Computed values

oxygen vacancy in amorphous In–Ga–Zn–O (In:Ga:Zn = 1:3:6), mean of 12 O sites, each with 1 Ga + 3 Zn nearest neighbours; HSE06 (remark: a learned potential made the glass; not checked against measurements; the RPA puts such levels lower in energy; some of its traps are shallow in r2SCAN, and may ionise in a larger cell); transition level (+2/0) below Ec: 0.01 eV; EC − ε(+2/0) after any downhill hop in each charge state: -0.06 eV; depth of the +2/0 charge-transition level below the conduction-band minimum, same site for both charge states: 0.16 eV
interstitial H in amorphous InGaZnO4 of low density (5.24 g/cm³), mean over sites; DD-PBE0 (remark: a learned potential made the glass; not checked against measurements); energy below the CB edge at which the +1 and -1 charge states have equal formation energies (only the hydride counted for -1): -0.24 eV
F on O's site in amorphous Ga-Zn oxide (Ga:Zn = 1:1), at an O site originally bonded to Ga at 1.83 Å, Ga at 1.88 Å, Zn at 1.99 Å; HISS (remark: a learned potential made the glass; not checked against measurements; one site in one model; includes a lasting rearrangement of the glass); transition level (+1/−1) below Ec: 0.38 eV
O-site N in amorphous Ga-Zn mixed oxide ([Ga]:[Zn] = 5:1), O site originally coordinated by three Ga atoms at 1.83, 1.86 and 1.93 Å; DD-PBE0 (remark: a learned potential made the glass; not checked against measurements, and a related check on crystals missed; one site in one model; includes a lasting rearrangement of the glass); transition level (+1/−1) below Ec: 2.07 eV; transition level (+1/−1) above Ev: 2.62 eV